{"formula": "fluorinated monoclinic HfO2(-111) surface (18.3 F/nm²)", "case": "Hf atom (bonded to 4 Cl, and to 2 F of the surface) of intact adsorbed HfCl4, surface coverage 0.76 nm⁻²", "xc": "r2SCAN on r2SCAN+rVV10 geometries", "remark": "the surface is metastable, as it has a lower form; partly dissociated, with a bond stretched by over 18%; a bond of the surface opens", "Bader charge of Hf (ground state) [e]": 2.44, "Bader charge of Hf (with the core hole, counting its charge) [e]": 2.49, "adsorbate's gain of Bader electrons with the core hole (which overstates the charge transfer)": 0.18}